First-principles data

DFT-r2SCAN run on calcium-doped tetragonal Hf0.5Zr0.5O2 (space group P42/nmc) with Ca on 6.25% of its cation sites and compensating vacancies on 3.12% of its O sites, epitaxially strained to the (001) plane of the polar phase at +2% biaxial strain, in its own lowest-energy orientation, single Hf15Zr15Ca2O62 SQS (remark: the same calculation in r2SCAN+rVV10 missed its lab check; the tetragonal cell is distorted, and is tetragonal only on average) finished: mean static dielectric constant at fixed strain = 36.3, clamped out-of-plane static dielectric constant with the c axis lying in the film plane = 43.2, smallest principal static relative permittivity, strain-clamped = 24.7, second-largest principal static permittivity at constant strain = 33.3, largest principal static dielectric constant at fixed strain = 50.8
DFT-HSE06 run on polar orthorhombic (Pca21) Hf0.5Zr0.5O2 with Y on 18.8% of the cation sites and compensating vacancies on 4.69% of the O sites, stress-free, one quasi-random Hf13Zr13Y6O61 cell (remark: the polar phase is strongly distorted; a more distorted form of the stress-free polar phase is lower) finished: mean static dielectric constant at fixed strain = 25.1, static relative permittivity εr along the long axis a at constant strain = 20.9, κ along b (static, fixed strain) = 23.9, low-frequency dielectric constant along [001], the polar axis, at constant strain = 30.5